Calculated properties

initially clean GaN(10-10) after adsorption of 12.2 H atoms per nm², cell area 0.99 nm²
functional: r2SCAN+rVV10
remark: from a provisional projection
mean ICOHP of the intact back bonds to N before the modification (surface Ga bonded to 1 H of the added atoms): -6.69 eV
mean ICOHP of the intact back bonds to N after the modification (surface Ga bonded to 1 H of the added atoms): -5.24 eV